According to BEEF-vdW, Cd5S2Te4Zn (space group Cm) has a CBM effective mass of 0.08 m_e.